{"compound": "ordered Ta₀.₅Nb₁.₅Se", "space_group": "P4mm", "method": "PBEsol+DMFT", "largest lasting moment of a d shell in the paramagnet [μB]": 0.117, "largest instantaneous moment of a d shell [μB]": 1.725, "mass enhancement of the quasiparticles": 1.094}
{"compound": "VPtAl", "space_group": "F-43m", "system": "in the unit cell of TaPtAl", "method": "PBEsol+DMFT", "largest lasting moment of a d shell in the paramagnet [μB]": 0.209, "largest instantaneous moment of a d shell [μB]": 2.048}
{"compound": "BaCoIn₃", "space_group": "Pm-3m", "method": "PBEsol+DMFT", "largest lasting moment of a d shell in the paramagnet [μB]": 0.183, "largest instantaneous moment of a d shell [μB]": 1.388, "mass enhancement of the quasiparticles": 1.223}
{"compound": "KBaRu2O6", "space_group": "Pmmm", "system": "on the lattice of KBaTi2O6", "method": "PBEsol+DMFT", "largest lasting moment of a d shell in the paramagnet [μB]": 1.166, "largest instantaneous moment of a d shell [μB]": 1.916, "mass enhancement of the quasiparticles": 2.340}
{"compound": "HfVAl₆", "space_group": "P4/mmm", "method": "PBEsol+DMFT", "largest lasting moment of a d shell in the paramagnet [μB]": 0.274, "largest instantaneous moment of a d shell [μB]": 1.897, "mass enhancement of the quasiparticles": 1.190}
{"compound": "SrTiPt", "space_group": "P4/nmm", "system": "in the unit cell of SrHfPt", "method": "PBEsol+DMFT", "largest lasting moment of a d shell in the paramagnet [μB]": 0.275, "largest instantaneous moment of a d shell [μB]": 1.683, "mass enhancement of the quasiparticles": 1.179}
{"compound": "IrNiCu", "space_group": "I4mm", "method": "PBEsol+DMFT", "largest lasting moment of a d shell in the paramagnet [μB]": 0.181, "largest instantaneous moment of a d shell [μB]": 1.045, "mass enhancement of the quasiparticles": 1.290}
{"compound": "Hf₂TaNbS₄Se₄", "space_group": "C2/m", "method": "PBEsol+DMFT", "largest lasting moment of a d shell in the paramagnet [μB]": 0.289, "largest instantaneous moment of a d shell [μB]": 1.707, "mass enhancement of the quasiparticles": 1.109}
{"compound": "Ru₂Rh", "space_group": "P-6m2", "method": "PBEsol+DMFT", "largest lasting moment of a d shell in the paramagnet [μB]": 0.128, "largest instantaneous moment of a d shell [μB]": 1.613, "mass enhancement of the quasiparticles": 1.198}
{"compound": "KVOBr₃Cl", "space_group": "P1", "method": "PBEsol+DMFT", "largest lasting moment of a d shell in the paramagnet [μB]": 0.023, "largest instantaneous moment of a d shell [μB]": 1.564}
{"compound": "Hf₂ZrTa₃Cr₆", "space_group": "Cmmm", "method": "PBEsol+DMFT", "largest lasting moment of a d shell in the paramagnet [μB]": 0.926, "largest instantaneous moment of a d shell [μB]": 2.177, "mass enhancement of the quasiparticles": 1.735}
{"compound": "TaMoW₂", "space_group": "Fm-3m", "system": "in the unit cell of TaNbW₂", "method": "PBEsol+DMFT", "largest lasting moment of a d shell in the paramagnet [μB]": 0.061, "largest instantaneous moment of a d shell [μB]": 1.737, "mass enhancement of the quasiparticles": 1.023}